## Al3AsP2 (P3m1, No. 156), uniaxial strain ε = -1% along [0001]
GFN1-xTB (tight binding) results
average volume per atom: 21.3 Å³ per atom

## PbSiC2 (P3m1), -2% biaxial strain in the (0001) plane
PBE results
average volume per atom: 13.9 Å³ per atom

## As5Ga4Sb (I-4, No. 82)
r2SCAN results
remark: doubtful: the cell is unstable against strain in DFT
second-order elastic constant C11: 67.69 GPa
second-order elastic constant C12: 62.28 GPa
second-order elastic constant C13: 50.56 GPa
second-order elastic constant C33: 91.00 GPa
second-order elastic constant C44: -12.99 GPa

## Br3K6N (Fm-3m, No. 225)
PET-MAD-S 1.6 (machine-learned potential) results
remark: without LO-TO splitting
ω_max(Γ): 327 cm-1

## Ta3SbO10 (Pm), -0.8% uniaxial strain along [100]
PBEsol results
lattice parameter a: 5.242 Å
b: 3.536 Å
unit-cell parameter c: 12.45 Å
density: 5.934 g/cc
mean distance to the closest neighbouring atom: 1.880 Å
minimum first-shell distance around O: 1.823 Å

## Ba2NbO6Sc (P4/mmm, No. 123), -0.8% equibiaxial strain in (001)
LDA results
average volume per atom: 13.4 Å³ per atom

## O4PbSn3, freestanding sheet, uniaxial strain of -1.2% parallel to the shortest primitive vector
PBEsol results
remark: doubtful
ionization potential: 4.69 eV

## BeSc2P2S (P-6m2)
PBEsol results
calculated E_g^dir: 0.927 eV

## AgAuRh2 (P2/m, No. 10), in the unit cell of Pt2AuAg
revPBE results
magnetization M: 0.16 μB/atom

## Al4AsGa4N7 (Pm, No. 6), uniaxial strain ε = +1.6% along [100]
PET-OMat-S (machine-learned potential) results
energy relative to the unstrained structure: 2.390 meV atom⁻¹
uniaxial stress (+ tensile, − compressive): 3.858 GPa

## γ-magnesium orthogermanate
PBEsol results
ε(0): 8.4

## L10 PtZn (P4/mmm, No. 123), in the unit cell of FePt
LDA results
calculated VBM–CBM gap: 0.00 eV